First-principles data

We ran MACE-MPA-0 (machine-learned potential) on La3CdO (Pm-3m) and found that its shear modulus (Hill average) is 28.77 GPa, its Young's modulus (Hill average) is 74.47 GPa, its elastic constant C11 is 98.21 GPa, its elastic constant C12 is 41.37 GPa, its elastic constant C44 is 29.01 GPa and its Poisson's ratio (Hill average) is 0.294.